Crystal & Space group & Case & Functional & Result \\
\hline
Sc$_2$Sr$_3$O$_5$Te & P4/mmm & (001) face, a half layer of Te termination above Sr & DFT-r2SCAN & surface energy 0.67 J/m² \\
AlY$_3$O$_6$ & Cmc2$_1$ & (110) face, O termination above Y, O and Al, from the bulk band edges & DFT-r2SCAN & IP 5.47 eV \\